Simulation summary

1. HfIrGe (Pnma), (210)-oriented surface: r2SCAN work function 4.5 eV
2. V2MoRe (Fm-3m), (331) surface: r2SCAN work function 4.3 eV
3. Sc₃P₂S (Immm), (103)-oriented surface: r2SCAN work function 3.4 eV
4. Th₅Rh₂ (C2/c), (100)-oriented surface: r2SCAN work function 2.7 eV
5. Ti3Ni4Ga2 (P-3m1), (0001) surface, no spin: r2SCAN work function 2.9 eV
6. HfZr₂C₂ (C2/m), (010)-oriented surface: r2SCAN work function 3.0 eV
7. Y₃Ag₄Al₄ (Immm), (121)-oriented surface: r2SCAN work function 3.9 eV
8. ScMo2O6 (P42/mnm), (110) surface: r2SCAN work function 4.6 eV
9. TiNb₂B₄ (Immm), (001)-oriented surface: r2SCAN work function 4.0 eV
10. Sr₂NbO₄ (I4/mmm), (001)-oriented surface: r2SCAN work function 2.2 eV
11. Ta3GaC (Cmcm), (010) surface: r2SCAN work function 4.5 eV
12. LaPd₃Pt₂ (P6/mmm), (11-21)-oriented surface: r2SCAN work function 4.3 eV
13. SmNi₂Sb₂ (P4/nmm), (112)-oriented surface, without spin polarization: r2SCAN work function 4.2 eV
14. LiRh₂Sb (Fm-3m), (221)-oriented surface: r2SCAN work function 4.0 eV
15. Ca₃Pt₂Cu (Pnma), (102)-oriented surface: r2SCAN work function 2.9 eV
16. Nb₆OsPt (Pm-3), (312)-oriented surface: r2SCAN work function 3.9 eV